| Compound | Case | Functional | DOS within ~0.2 eV of EF [states/eV per atom] | Mean Fermi speed [10⁵ m/s] |
|---|---|---|---|---|
| face-centered cubic rhodium | at 10 GPa | PBE+SOC | 1.316 | 5.924 |